VHPO4 (space group No. 63) / r2SCAN+U / volume 9.0 Å³ per atom
Rb2Zn3O4 (space group C2/c) / HSE06 / volume 15.7 Å³ per atom
SrNb2O6 (space group P63/mcm) / r2SCAN / D_calc 4.71 g/cm^3 / E_compound − E_competing phases 39 meV atom⁻¹ / crystal binding energy relative to isolated atoms 6.62 eV per atom [measured: SrNb2O6 (monoclinic, P21/c): density 5.11 g/cm³ (298 K)]
RbLa3O4F2 (space group P-3m1) / r2SCAN+rVV10 / D_calc 5.72 g/cm^3 / E_compound − E_competing phases 51 meV atom⁻¹ / crystal binding energy relative to isolated atoms 6.32 eV per atom